Calculated properties

the transition state in the aqueous cleavage of the Zn-O bond of Zn(OH)(H2O)2-OSn(OH)3 (a cluster model of an oxide of In, Ga, Zn or Sn, such as IGZO or ITO) by acid hydrolysis with H3O⁺, 3 further explicit waters, etchant at 1 mol/L, hydrolysis; at this point: Zn-O breaks; ωB97M-V/SMD//B3LYP-D4; intrinsic atomic orbital partial charge on the central zinc atom: 1.57 e; leaving-oxygen IAO charge: -0.91 e